Within HISS, the complex formed by aluminum on a lattice site and gallium on a lattice site (AlSi–GaSi) in Si-I (net spin moment: 0 μB for charge 0, 1 μB for charge -1) (remark: such values missed their lab check) is found to have a relaxation energy in charge state 0, from the equilibrium geometry of charge state -1 of 0.29 eV, a Huang–Rhys factor on the q = 0 potential energy surface, starting from the q = -1 structure of 14, an effective harmonic phonon energy of the q = 0 potential energy curve in the 0/-1 configuration coordinate diagram of 20 meV, a relaxation energy in charge state -1, from the equilibrium geometry of charge state 0 of 0.41 eV, a Huang–Rhys factor on the q = -1 potential energy surface, starting from the q = 0 structure of 14 and an effective harmonic phonon energy of the q = -1 potential energy curve in the 0/-1 configuration coordinate diagram of 29 meV.
The complex formed by silicon replacing aluminum and the hydrogen interstitial (Si_{Al}–H_{i}) in corundum (Al2O3) (net spin moment: 0 μB for charge 0, 1 μB for charge -1) was studied in HISS (remark: such values missed their lab check), where its relaxation energy in charge state 0, from the equilibrium geometry of charge state -1 equals 1.91 eV, its Huang–Rhys factor on the q = 0 potential energy surface, starting from the q = -1 structure equals 24, its effective harmonic phonon energy of the q = 0 potential energy curve in the 0/-1 configuration coordinate diagram equals 74 meV, its relaxation energy in charge state -1, from the equilibrium geometry of charge state 0 equals 1.99 eV, its Huang–Rhys factor on the q = -1 potential energy surface, starting from the q = 0 structure equals 26 and its effective harmonic phonon energy of the q = -1 potential energy curve in the 0/-1 configuration coordinate diagram equals 73 meV.
Within HISS, P on N's site next to interstitial F in wurtzite GaN (P63mc) (net spin 0 μB at charge +3 and 1 μB at charge +2, in a metastable form at charge +2) (remark: it has rearranged away from the named sites; one charge is never the lowest (negative U); from an extrapolated curve; such values missed their lab check) is found to have a relaxation energy in charge state +2, from the equilibrium geometry of charge state +3 of 1.15 eV and a Huang–Rhys factor on the q = +2 potential energy surface, starting from the q = +3 structure of 40.
The complex formed by aluminum replacing zinc and a missing indium atom (AlZn–VIn) in InGaZnO4 (P2/m) (cation-ordered model, 6-fold O-coordinated In site, mean neighbour distance 2.19 Å, spin moment 1 μB at charge +1 and 2 μB at charge 0, higher-energy local minimum at charge +1) was studied in DD-r2SCAN (remark: the same atoms are lower as another defect; may be a broken-symmetry spin state; one charge is never the lowest (negative U); the spin is unsure; such values missed their lab check), where its relaxation energy in charge state +1, from the equilibrium geometry of charge state 0 equals 1.33 eV, its Huang–Rhys factor on the q = +1 potential energy surface, starting from the q = 0 structure equals 43, its effective harmonic phonon energy of the q = +1 potential energy curve in the +1/0 configuration coordinate diagram equals 27 meV, its relaxation energy in charge state 0, from the equilibrium geometry of charge state +1 equals 1.44 eV, its Huang–Rhys factor on the q = 0 potential energy surface, starting from the q = +1 structure equals 42 and its effective harmonic phonon energy of the q = 0 potential energy curve in the +1/0 configuration coordinate diagram equals 31 meV.
Within r2SCAN, As on Al's site in wurtzite AlN (P63mc) (net spin 1 μB at charge +1 and 0 μB at charge 0) (remark: one charge is never the lowest (negative U); such values missed their lab check) is found to have a relaxation energy in charge state +1, from the equilibrium geometry of charge state 0 of 1.37 eV and a relaxation energy in charge state 0, from the equilibrium geometry of charge state +1 of 1.29 eV.